DFT results

| formula | symmetry | case | functional | result |
|---|---|---|---|---|
| cubic Cs2SiH6 | No. 225 | - | HSE06 | theoretical Eg (direct) 3.79 eV |
| hexagonal Cr2GaN (10-10) surface | No. 194 | - | r2SCAN | E_vac − EF 4.15 eV |
| rutile PtO2 | - | - | r2SCAN | net magnetization 0.00 Bohr magnetons per atom |
| hexagonal Y2BiSe (10-16) surface | No. 194 | - | r2SCAN | surface formation energy 0.81 J/m^2 |
| Ti6Co2AuC6 | Cmme | - | r2SCAN | average volume per atom 10.9 Å³ per atom |
| orthorhombic Sc2ZrNbN5 | No. 63 | treated as non-magnetic | r2SCAN | ΔEf -1.72 eV per atom |
| tetragonal AlTaO4 | No. 88 | - | r2SCAN | ΔEf -3.15 eV per atom |
| monoclinic TiTa3N6 | No. 8 | - | r2SCAN | average volume per atom 12.1 Å³ per atom |
| tetragonal Ag2GaBO4 | No. 132 | - | r2SCAN | mass density 6.24 g/cm3; signed distance to the hull of all other phases (positive above) 121 meV per atom; cohesive energy of the solid 4.70 eV per atom |
| cubic MgVO2 | No. 227 | - | r2SCAN | mass density 4.65 g/cm3; signed distance to the hull of all other phases (positive above) 25 meV per atom; cohesive energy of the solid 5.61 eV per atom |
| rhombohedral CaMnHf2Se6 | No. 146 | - | r2SCAN | ΔEf -1.50 eV per atom |
| orthorhombic Co2GeO5 | No. 62 | - | r2SCAN+U | ΔEf -1.35 eV per atom |